Computed values

[HSE06] tetragonal Ni2CuIn [P4/mmm]: bulk modulus = 146 GPa
[EAM (force field)] hexagonal Ti2Cu3Ag [P-6m2]: bulk modulus = 105 GPa
[PET-OMat-S (machine-learned potential)] monoclinic CaZn2P [Cm]: bulk modulus = 54 GPa
[PET-OMat-S (machine-learned potential)] Al4Sb3As [Pm-3m]: bulk modulus = 69 GPa
[PBEsol] cubic Sc2RuNi [Fm-3m]: bulk modulus = 140 GPa
[HSE06] cubic BeZnB [F-43m]: bulk modulus = 133 GPa
[rVV10] tetragonal LaGaO2S [P4mm]: bulk modulus = 92 GPa
[PET-OMat-S (machine-learned potential)] monoclinic Nb4TaTi3Si4 [C2/m]: bulk modulus = 166 GPa
[PBEsol] orthorhombic MgZnZr2Bi2 [Imma]: bulk modulus = 67 GPa
[PBEsol] ZrTiSi [I4/mmm]: bulk modulus = 141 GPa
[MACE-MPA-0 (machine-learned potential)] tetragonal Sr4PbTe5 [I4/m]: bulk modulus = 36 GPa
[MACE-MPA-0 (machine-learned potential)] trigonal Hg5MgS4Te2 [P3m1]: bulk modulus = 41 GPa